DFT results

* Ru(0001), with a quarter layer of O in hcp hollows (2×2), surface Ru atom (bonded to 9 Ru, and to Cl of the adsorbate; 1.2 Å below the adsorbate-free surface's top heavy atom) beside intact adsorbed SiMeCl3, coverage 0.99 per nm²: r2SCAN on r2SCAN+rVV10 geometries (remark: at best metastable, as a reacted form is lower) Ru Bader charge (ground state) 0.06 e, Bader charge on Ru in the core-hole state, including the charge of the hole -0.23 e